rock salt ZnO with uncompensated vacancies on 2.08% of the O sites, no external stress, supercell composition Zn$_{48}$O$_{47}$ | DFT (r2SCAN) (remark: not checked against measurements) | lattice constant a: 4.265 Å
isolated neutral Co–As diatomic system, pair energy minus the sum of the isolated-atom energies, lowest state found | scalar-relativistic MP2 (remark: not checked against measurements; less sure, as one determinant describes the pair poorly) | interaction energy (1 Å apart): 95.29 eV